Calculated properties

At the GAM level, SnSrBaO4 in Cmc2_1, no. 36 shows a cell volume per atom of 16.5 Å^3/atom. At the HSEsol level, WNb2Ge2 in P4/mbm, no. 127 shows a computed E_gap of 0.00 eV. At the HSEsol level, an atomically thin sheet of Re2S2SeTe (in the unit cell of W2S2SeTe) shows a computed E_gap of 0.00 eV. At the OFR2 level, TaNaF6 in R-3m, no. 166 (remark: doubtful: it includes the strain energy of another functional's geometry) shows a formation enthalpy of -3.02 eV atom⁻¹. According to WC, GaNiCo2 in P4/mmm, no. 123 has a density of states within about 0.2 eV of the Fermi energy of 1.248 states/eV per atom, an avg. Fermi velocity vF of 1.751 10⁵ m/s, a spin polarization ratio near the Fermi energy of -78.08 % and a largest atomic spin magnetic moment of 1.441 μB. According to DFT (PBEsol), Fe2RuTa in P4/mmm, no. 123 has a density of states within about 0.2 eV of the Fermi energy of 1.110 states/eV per atom, an avg. Fermi velocity vF of 3.495 10⁵ m/s, a spin polarization ratio near the Fermi energy of -28.88 %, a largest atomic spin magnetic moment of 1.250 μB, an E_MCA (positive: easy axis, negative: easy plane) of -0.163 meV atom⁻¹ and a MAE per unit volume (positive for easy-axis anisotropy) of -2.037 MJ/m³. At the DFT (PBEsol) level, Pu2SOBr2 in P-4m2, no. 115 shows a magnetic moment of 1.67 μ_B/atom. According to MGGAC, Zr3Cd2O8 in C2/m, no. 12 (+1.5% biaxial strain parallel to (010)) has a computed E_gap of 3.92 eV. At the DFT (PBEsol) level, FeV11 in Immm, no. 71 shows a cell volume per atom of 12.6 Å^3/atom. At the evGW0@r2SCAN level, HgZn3S4 in P3m1 (-2% biaxial strain in the (0001) plane) shows a computed E_gap of 1.96 eV. According to DFT (PBEsol), Ag2Mn3Ir in Pm, no. 6 (-2% biaxial strain parallel to (001)) has a unit cell dimension a of 4.534 Å, a b of 4.431 Å, a lattice parameter c of 4.838 Å, a mass density of 11.08 g/cm³, a ⟨dNN⟩ of 2.608 Å and a shortest Ir nearest-neighbour distance of 2.570 Å. At the r2SCAN+rVV10 level, FeLiI4 in P2/m, no. 10 (ferromagnetic) shows a magnetic moment of 0.83 μ_B/atom. At the DFT (PBEsol) level, hexagonal Ni3N shows a bulk elastic modulus of 231 GPa. According to PET-OMat-S (machine-learned potential), URb2Br6 in Fm-3m, no. 225 (+3% biaxial strain parallel to (001)) has a ΔE vs. the undeformed cell of 2.322 meV atom⁻¹ and a ⟨σ∥⟩ (tension positive) of 0.288 GPa. According to DFT (PBEsol), Al4Cu7CoMn4 in P-43m, no. 215 has a unit cell dimension a of 5.816 Å, a mass density of 7.017 g/cm³ and a ⟨dNN⟩ of 2.501 Å. At the r2SCAN+rVV10 level, Ga5NiCoLa in C2/m, no. 12 shows a density of states within about 0.4 eV of the Fermi energy of 0.382 states/eV per atom. According to vdW-DF-C09, Zr3CuP in Cmcm has a density of states within about 0.2 eV of the Fermi energy of 0.903 states/eV per atom. At the PBEsol+DMFT level, Na2VS2F in C2/m (at 16 GPa) shows a largest long-lived d-shell local moment in the paramagnetic state of 0.592 μB, a largest instantaneous d-shell magnetic moment of 1.956 μB and a m*/m_band of 1.591. At the DFT (r2SCAN) level, FeTi2LaO6 in R3, no. 146 shows a cell volume per atom of 11.4 Å^3/atom. At the PBEsol+D3 level, BaSrCa2S8 in P422 shows a conduction-band effective mass of 0.54 m_0. According to PET-OMat-S (machine-learned potential), BiInCu3Ni in P3m1, no. 156 (remark: doubtful: it relaxed to a cell whose proportions differ from the given one's by over 8%) has a Voigt–Reuss–Hill shear modulus of 14.97 GPa, a polycrystalline Young's modulus (Hill) of 42.10 GPa, an elastic constant C11 of 140.7 GPa, an elastic constant C12 of 76.58 GPa, an elastic constant C13 of 59.37 GPa and an elastic constant C33 of 68.01 GPa. According to BLYP, TaCrMo2N4 in P-3m1, no. 164 (in the unit cell of Mo2CrRuN4) has a density of states within about 0.2 eV of the Fermi energy of 0.503 states/eV per atom. At the DFT (PBEsol) level, Al3Cu8CoTi4 in P4/mmm, no. 123 shows a cell volume per atom of 13.1 Å^3/atom. At the WC level, Rh2CrCa in P4/mmm, no. 123 (external pressure of 12 GPa) shows a magnetic moment of 0.46 μ_B/atom.